DFT results

Task: estimate the optB88-vdW on rev-vdW-DF2 geometries result for an ordered monolayer of the carboxylic acid C12H24O3 (R-COOH → RCOO* + H*, R = 11-hydroxyundecyl, H* on a surface anion) on clean TiO2 anatase (101) (5.17 molecules per square nanometre, with 2 in the computational cell) (remark: not checked against measurements).
Answer: reaction energy per molecule (from the uncoated surface and the gas, negative if favourable) -2.73 eV

Task: estimate the r²SCAN+rVV10 on rev-vdW-DF2 geometries result for an ordered monolayer of the carboxylic acid C13H26O2 (R-COOH → RCOO* + ½ H2, R = dodecyl) on bare Al(111) substrate (4.15 molecules per square nanometre, with 2 in the computational cell) (remark: not checked against measurements; a thicker slab binds a little more weakly).
Answer: reaction energy per molecule (from the uncoated surface and the gas, negative if favourable) -2.72 eV

Task: estimate the BEEF-vdW on rev-vdW-DF2 geometries result for an ordered monolayer of the thiol C18H38S (R-SH → RS* + ½ H2, R = octadecyl) on pristine RuAl(110) (5.32 molecules per square nanometre, with 2 in the computational cell) (remark: not checked against measurements; r2SCAN+rVV10's magnetism here may be an artefact).
Answer: reaction energy per molecule (from the uncoated surface and the gas, negative if favourable) -2.54 eV and work function of the uncoated surface 4.91 eV

Q: What does r²SCAN+rVV10 on rev-vdW-DF2 geometries give for an ordered monolayer of the phosphonic acid C11H23O3P (R-PO(OH)2 → RPO3H* + ½ H2, R = undec-10-enyl) on pristine NiAl(110) (4.33 molecules per square nanometre, with 1 in the computational cell) (remark: not checked against measurements)?
A: The reaction energy per molecule (from the uncoated surface and the gas, negative if favourable) is -3.19 eV and the work function of the uncoated surface is 4.90 eV.